Calculated properties

ferroelectric Pca2_1 ZrO$_2$(001) film sandwiched between B-terminated TiB$_2$(0001) electrodes under short-circuit conditions, 8 cation planes thick, AlB2-type TiB2 strained to fit the film, abrupt single-domain model, polarization counted from cubic fluorite; r2SCAN+rVV10 (remark: not checked against measurements); P$_⊥$(mid-film)/P$_⊥$(bulk): 116 %
short-circuited capacitor of tetragonal P4mm BaTiO$_3$(001) with VN(001) electrodes, 16 cation planes thick, ending in TiO2 below and BaO above, rock-salt VN strained to fit the film, abrupt single-domain model, polarized away from the top interface; r2SCAN+rVV10 (remark: not checked against measurements; carriers spilled into the film in r2SCAN+rVV10, so barriers and fields reflect a pinned band edge, not the interface); P$_⊥$(mid-film)/P$_⊥$(bulk): 106 %
a shorted capacitor of wurtzite Ga0.67Sc0.33N (0001) between C-ended TaC(111) electrodes, 8 cation planes thick, ordered alloy with zigzag chains of the rarer cation, rock-salt TaC strained to fit the film, abrupt single-domain model; r2SCAN+rVV10 (remark: not checked against measurements); P$_⊥$(mid-film)/P$_⊥$(bulk): 101 %
a shorted capacitor of polar (Pca21) Hf0.5Zr0.5O2 (001) between Ta-ended TaN(111) electrodes, 8 cation planes thick, ordered alloy, rock-salt TaN strained to fit the film, abrupt single-domain model, polarization counted from cubic fluorite, with 1/2 O added for each outermost cation at its top interface, polarized away from the top interface; r2SCAN+rVV10 (remark: not checked against measurements; an electrode reconstructed); P$_⊥$(mid-film)/P$_⊥$(bulk): 117 %